beta-Si3N4 (space group P63/m), Ti on Si's site next to a vacancy of N, charge +3, on the N site with 3 Si at 1.73 Å, atom: Ti with 4 N at 1.85 to 2.27 Å, part of the defect | r2SCAN ΔSCF (remark: such values missed their lab check, which had only other elements; less sure, as charge may have moved towards the hole) | core-level Ti 2p binding-energy shift (relative to Ti on Si's site at charge 0): 1.84 eV | final-state (screening) part of the Ti 2p shift (relative to Ti on Si's site at charge 0): -0.36 eV
diffusion of the pair of substitutional Mg and a vacancy on Si sites along the Σ11 (113)[1-10] symmetric tilt grain boundary in fluorite NiSi2 | r2SCAN meta-GGA (remark: not checked against measurements) | migration barrier (along [1-10]): 2.18 eV | migration barrier (along [33-2]): 3.10 eV | migration barrier in the easiest direction minus the bulk's: 0.80 eV | migration barrier in the easiest direction minus the bulk's, plus the segregation energy: -0.33 eV
gaseous CoH(iPr-amd)⁺, quintet, cation of: (N,N'-diisopropylacetamidinato)hydridocobalt | PBE0-D3(BJ)//ωB97X-D3(BJ) (remark: the triplet is spin-contaminated, so the true gap may differ much; a ground state's spin is unsure) | electronic energy of the triplet relative to the quintet: 0.11 eV
Br/InP(110) with 16.3 Br atoms nm⁻² adsorbed on the originally clean surface, reaction 1/2 Br2(g) → Br(surface), 1.47 nm² cell | r2SCAN+rVV10 (remark: this method missed its lab check on metals; a lower structure may exist; a rebuilt layer, which a real surface needn't reach) | mean reaction energy (from zero up to this coverage): -1.30 eV | mean reaction energy (from 12.2 per nm² up to this coverage): -0.93 eV
amorphous La2Si2O7, one Kr atom, at one cell's lowest site, centred 2.61 Å from the nearest atom of the undisturbed glass, closest contact Kr to O 2.85 Å, at rest | r2SCAN+rVV10 (remark: a learned potential made the glass) | harmonic wavenumber of the guest with the glass held still (highest mode): 130 cm-1 | harmonic wavenumber of the guest with the glass held still (2nd highest mode): 100 cm-1 | harmonic wavenumber of the guest with the glass held still (3rd highest mode): 80 cm-1
Si DB backed by three Si atoms near the Si(001)/HfO₂ interface, 0.6 Å into the Si from interface 1, the upper (001) face of Si against HfO2, total charge 0, reaction: Si-H + H′2 → Si-H′ + HH′ | RPBE (remark: one path at one site in one model; an end point may not be fully relaxed; more than one step, with one saddle converged; the same calculation in HSE06 missed its lab check) | energy of the transition state relative to the neutral passivated site alone and H2 in the gas: 2.75 eV
layered hexagonal (held flat) GaN with Mg on 25% of the cation sites and W on 8.33% of the cation sites, stress-free, one quasi-random Ga32Mg12W4N48 cell | r2SCAN+rVV10 (remark: not checked against measurements) | energy relative to the wurtzite phase: 257.8 meV per formula unit
gaseous As(NH2)(NHtBu)2, name: aminobis(tert-butylamino)arsine | binary-encounter-Bethe (BEB) theory on Hartree-Fock orbitals with an ωB97M-V threshold (remark: not checked against measurements) | total electron-impact ionization cross section at 8 eV: 0.0838 Å² | total electron-impact ionization cross section at 10 eV: 0.568 Å² | total electron-impact ionization cross section at 12 eV: 1.32 Å² | total electron-impact ionization cross section at 15 eV: 3.73 Å² | total electron-impact ionization cross section at 20 eV: 10.4 Å² | total electron-impact ionization cross section at 30 eV: 20.6 Å²
the reaction HCOOH* → HCO* + OH* on Mo(110) precovered with 7.1 CO per nm², 1.12 nm² cell | harmonic transition-state theory on optB88-vdW//rev-vdW-DF2 (remark: the same calculation in rev-vdW-DF2 missed its lab check on clean surfaces' barriers; any barrier to entering the layer is left out) | log10 of the reaction probability per collision from the gas (300 °C, if the layer doesn't block it): 0.0
gas-phase abstraction Rh(EtCp)(CO)2 + Cl → Rh(cyclo[C(CHCH3)CHCHCHCH])(CO)2 + HCl | ωB97X-D3(BJ) | reaction entropy at 298 K and 1 bar: 31.7 J/(mol K) | zero-point contribution to the reaction enthalpy: -20.0 kJ/mol
V2AlC (space group P63/mmc), O trapped at a vacancy of V, O next to 3 Al and 1 V, including the vacancy's formation, O taken from O2 gas, removed V referred to the pure element | r2SCAN+rVV10 on rescaled r2SCAN geometries (remark: not checked against measurements) | solution energy (without zero-point energy): 0.04 eV | solution energy (with zero-point energy from r2SCAN): 0.08 eV
hydroxylated α-cristobalite SiO₂(101) (single silanols, 4.9 OH/nm²), reaction O-InMe(dmp)* + H2O → O-In(OH)(dmp)* + CH4 (co-reactant's ligand exchange; following O-H* + InMe2(dmp) → O-InMe(dmp)* + CH4; the grafted In is bonded to one O of the surface; dmp = 3-dimethylaminopropyl), 1.63 nm² cell | transition-state theory on r2SCAN+rVV10 (remark: this method missed its lab check on barriers) | log10 of the rate of crossing the barrier in s⁻¹ (from the gas at 1 Torr, per free site, 100 °C): -4.9 | log10 of the rate of crossing the barrier in s⁻¹ (from the gas at 1 Torr, per free site, 200 °C): -3.6 | log10 of the rate of crossing the barrier in s⁻¹ (from the gas at 1 Torr, per free site, 300 °C): -2.8 | log10 of the rate of crossing the barrier in s⁻¹ (from the gas at 1 Torr, per free site, 400 °C): -2.2 | log10 of the rate constant of crossing the barrier in s⁻¹ (from the adsorbed state, 100 °C): -2.9 | log10 of the rate constant of crossing the barrier in s⁻¹ (from the adsorbed state, 200 °C): 0.3
gaseous HfCpMe3, name: (cyclopentadienyl)trimethylhafnium | G0W0@ωB97X-D3(BJ)//ωB97X-D3(BJ) (remark: not checked against measurements) | binding energy of occupied level 7 (counted from the highest, with levels of like energy grouped): 13.8 eV | binding energy of occupied level 8 (counted from the highest, with levels of like energy grouped): 14.1 eV | binding energy of occupied level 9 (counted from the highest, with levels of like energy grouped): 17.9 eV | binding energy of occupied level 10 (counted from the highest, with levels of like energy grouped): 18.3 eV | binding energy of occupied level 11 (counted from the highest, with levels of like energy grouped): 21.1 eV | binding energy of occupied level 12 (counted from the highest, with levels of like energy grouped): 22.9 eV
erbium-doped HfO₂ in the polar Pca2_1 phase, Er on 6.25% of cation sites with compensating V_O on 1.56% of O sites, (111) film at -2% biaxial strain, one quasi-random Hf30Er2O63 cell, uniform polarization reversal with the polar and spacer layers swapping roles | r2SCAN meta-GGA (remark: not checked against measurements) | switching barrier: 59.3 meV per formula unit | energy of the reversed state relative to the start, with the dopants left in place: 16.9 meV per formula unit | spontaneous polarization (half the charge switched along c): 51.6 μC/cm²
Pca2_1 ZrO₂ (011) slab in vacuum (8 cation layers), polar axis c, with 1 × (O replaced by NH) on each face per 38 Å² cell | r2SCAN+rVV10 (remark: not checked against measurements; it may have no barrier to the lower form; only metastable) | change from the bulk in the spacing between cation layers 7 and 8 (counted from the polarization's positive face): -13.9 %
bixbyite indium(III) oxide (space group Ia3̄), zinc atom occupying an indium lattice site, C2-symmetric In site, neutral, 1 unpaired electron, 1e20 defects/cm³ | r2SCAN + T-matrix and Boltzmann transport (remark: this method missed its lab check; leaves out scattering by the defect's spin or reorientation; the change in the bonds probably reaches beyond the atoms calculated; sensitive to a small gap between the defect's levels) | lattice thermal conductivity at 300 K (with only the defect's mass change): 13.2 W/(m K) | lattice thermal conductivity at 300 K (with only the defect's force-constant change): 12.2 W/(m K)
clean palladium (111) surface, ordered monolayer of the phosphonic acid C4H11O3P (R-PO(OH)2 → RPO3H* + ½ H2, R = butyl), 5.09 molecules per nm², 1 per cell | optB88-vdW on rev-vdW-DF2 geometries (remark: not checked against measurements; r2SCAN+rVV10's magnetism here may be an artefact; noisy by about 0.05 eV) | work function of the uncoated surface: 5.59 eV
excess helium atom in a-Ta₄N₅, in one cell, at the most stable site, with nearby atoms N 2.44, N 2.44, N 2.47, N 2.49, N 2.51, N 2.51, Ta 2.59, Ta 2.71, Ta 2.76, Ta 3.08, Ta 3.18 Å away, without zero-point energy | RPBE on rescaled r2SCAN geometries (remark: not checked against measurements; a learned potential made the glass) | solution energy at the most stable site (per atom, from He gas): 0.79 eV
added La atom in a-Al₃O₃N, Fermi level at mid-gap | r2SCAN+rVV10 on r2SCAN geometries (remark: not checked against measurements; a learned potential made the glass) | most stable charge state: 3 e
hydroxylated wurtzite ZnO(0001), with 5.6 bridging OH per nm², surface Zn atom (bonded to 3 O, and to Br of the adsorbate; 1.1 Å below the adsorbate-free surface's top heavy atom; one of 2 alike) beside the adsorbed product of the step O-H* + SnBr4 → O-SnBr3* + HBr, coverage 0.92 per nm² | HSE06 ΔSCF on r2SCAN+rVV10 geometries (remark: its lab check passed, but had no case like this; the slab has an unscreened polarization field; the slab's own field lowers the top's lines by roughly 0.2 eV against the substrate's; the product may have lower forms) | core-level Zn 2p3/2 binding-energy shift (relative to the substrate's own line): 0.51 eV
amorphous In-Zn mixed oxide with a molar In-to-Zn ratio of 1:2, O atom (bonded to 2 In and 1 Zn at 1.88 to 2.05 Å), defect-free, quenched sample 4 | r2SCAN with semicore states (remark: such values missed their lab check; a learned potential made the glass) | quadrupole coupling C_Q of ¹⁷O: 4.34 MHz
the aqueous cleavage of the Si-C bond of SiF3-CH2Si(OH)3 (a cluster model of SiC or SiCO) by OH⁻, 3 further explicit waters, etchant at 1 mol/L, associative path | ωB97M-V/C-PCM//B3LYP-D4 (remark: this method missed its lab check; the change with temperature is unreliable) | log10 of the Eyring rate per bond in s⁻¹ (80 °C, 1 mol/L of etchant): -8.7
amorphous In-Zn mixed oxide with a molar In-to-Zn ratio of 1:1, O atom (bonded to 1 In and 2 Zn; to 2 In and 2 Zn without the defect; 3.12 Å from the defect) at an O vacancy holding one H (charge +1; as H on metal; the missing O was bonded to 1 In and 2 Zn; nearest metals Zn at 1.8 Å, Zn at 1.9 Å, In at 2.4 Å, In at 3.4 Å and Zn at 3.5 Å) | LAK on r2SCAN geometries (remark: such values missed their lab check; a learned potential made the glass) | quadrupole coupling C_Q of ¹⁷O: 4.08 MHz
vacancy-compensated Ho-doped ZrO₂ (monoclinic, P21/c) with 6.25% Ho on cation sites and 1.56% vacancies on O sites, stress-free, one quasi-random Zr30Ho2O63 cell | DFT (PBEsol) | mean static permittivity (at fixed strain): 20.2 | lowest principal static permittivity (at fixed strain): 17.0 | middle principal static permittivity (at fixed strain): 20.8 | highest principal static permittivity (at fixed strain): 22.7
gaseous SeCl(NEt2)⁺, doublet, cation of: chloro(diethylamido)selenium | ωB97X-D3(BJ) (remark: the ion is at best metastable) | Se-Cl distance: 2.100 Å | Se-N distance: 1.779 Å | Cl-Se-N angle: 101 degrees
the reaction Cu(Me-amd)* → Cu* + Me-amd* on Al-terminated θ-CuAl2(001) precovered with 6.2 C2H5 per nm², 1.46 nm² cell, Me-amd: N,N'-dimethylacetamidinate | harmonic transition-state theory on RPBE//rev-vdW-DF2 (remark: the layer has a lower arrangement that the search missed; the barrier may be far too high, as the path may not begin at the reactant's lowest pose; the saddle has no imaginary mode on a rigid slab; the surface itself rearranges; may be too fast, as any rise to the separated fragments isn't counted) | log10 of the reaction probability per collision from the gas (300 °C, if the layer doesn't block it): -16.1
gaseous SiHClI, name: chloroiodosilyl radical | binary-encounter-Bethe (BEB) theory on G0W0 levels//ωB97X-D3(BJ) (remark: not checked against measurements) | total electron-impact ionization cross section at 70 eV: 12.5 Å² | total electron-impact ionization cross section at 100 eV: 11.6 Å² | total electron-impact ionization cross section at 200 eV: 8.46 Å² | total electron-impact ionization cross section at 500 eV: 4.66 Å² | total electron-impact ionization cross section at 1000 eV: 2.75 Å²
In-Ga-Zn oxide (amorphous, 3:2:1 metal atomic ratio), O atom (bonded to 1 In and 2 Ga; to 2 In and 2 Ga without the defect; 2.32 Å from the defect) at an O vacancy holding two H (charge 0; as two H on metals; the missing O was bonded to 2 In, 1 Ga and 1 Zn; nearest metals Zn at 1.7 Å, Ga at 2.0 Å, In at 2.8 Å, In at 2.8 Å and In at 3.2 Å) | r2SCAN meta-GGA (remark: not checked against measurements; a learned potential made the glass; includes a lasting rearrangement of the glass; with the core hole its sign may differ) | initial-state O 1s binding-energy shift (relative to its element's mean in the defect-free film): 0.41 eV | initial-state O 1s binding-energy shift (relative to the same atom without the defect): -0.19 eV
tungsten (space group Pm3̄n), Br bound to a monovacancy, the lowest of the inequivalent W sites, Br next to 10 W, including the vacancy's formation, Br taken from HBr with release of H2 | RPBE on rescaled r2SCAN geometries (remark: not checked against measurements) | solution energy (without zero-point energy): 5.64 eV | solution energy (with zero-point energy from r2SCAN): 5.65 eV
reaction SiCl* → Cl* + Si* on Ni-terminated δ-Ni2Si(100) (axes b < a < c) precovered with 15.3 Si per nm², 1.05 nm² cell | harmonic transition-state theory on r2SCAN+rVV10//rev-vdW-DF2 (remark: the same calculation in rev-vdW-DF2 missed its lab check on clean surfaces' barriers; the surface itself rearranges; the barrier may be too high, as the path starts above the reactants' lowest state) | log10 of the forward rate constant in s⁻¹ (200 °C): 2.1 | log10 of the forward rate constant in s⁻¹ (300 °C): 4.0 | log10 of the forward rate constant in s⁻¹ (400 °C): 5.4
bare β-Ga2O3(010), Ga atom (in C4H10Ga; bonded to 2 C, and to 2 O of the surface) of reacted GaEt3 (split into C4H10Ga (on O) and C2H5 (on Ga)), coverage 0.73 per nm² | PBEsol ΔSCF on r2SCAN+rVV10 geometries (remark: its lab check passed, but had no case like this; the surface is metastable, as it has a lower form; its calibration, in a metal, may not carry over; other products may be lower) | core-level Ga 2p3/2 binding energy (from the vacuum level of the adsorbate-free surface, calibrated to one measured line): 1122.73 eV
F-terminated Si(110) (one F per surface Si atom), etch step (*Si)(*SiF)2SiF + F2(g) → (*Si)(*SiF)SiF2 + *SiF2 (F2 breaking the Si-Si chain bond), 1.25 nm² cell | rev-vdW-DF2//r2SCAN+rVV10 (remark: not checked against measurements) | adsorption energy before reaction (negative if bound): -0.10 eV